First-principles data

Al2 As3 Ga1 [Cmc2_1, No. 36] / r²SCAN / V/N: 23 Å^3/atom